Simulation summary

DD-r2SCAN gives Zn at the La position in hexagonal lanthanum oxide (net magnetization 1 μB (q = 0), 0 μB (q = -1)) (remark: the same atoms are lower as another defect; such values missed their lab check) a lattice relaxation energy in charge state 0, starting from the relaxed structure of charge state -1 of 1.06 eV, a Huang-Rhys parameter for charge state 0, from the relaxed geometry of charge state -1 of 38, an effective mode energy in charge state 0, one-dimensional 0/-1 configuration coordinate of 22 meV, a lattice relaxation energy in charge state -1, starting from the relaxed structure of charge state 0 of 1.20 eV, a Huang-Rhys parameter for charge state -1, from the relaxed geometry of charge state 0 of 40 and an effective mode energy in charge state -1, one-dimensional 0/-1 configuration coordinate of 25 meV. DD-r2SCAN gives Fe at an interstitial site in beta-silicon nitride (M_tot = 3 μ_B at q = -1, M_tot = 2 μ_B at q = -2, metastable state at q = -1) (remark: a lower electronic state was found; such values missed their lab check) a lattice relaxation energy in charge state -1, starting from the relaxed structure of charge state -2 of 1.30 eV, a Huang-Rhys parameter for charge state -1, from the relaxed geometry of charge state -2 of 32, an effective mode energy in charge state -1, one-dimensional -1/-2 configuration coordinate of 36 meV, a lattice relaxation energy in charge state -2, starting from the relaxed structure of charge state -1 of 1.22 eV, a Huang-Rhys parameter for charge state -2, from the relaxed geometry of charge state -1 of 29 and an effective mode energy in charge state -2, one-dimensional -1/-2 configuration coordinate of 37 meV.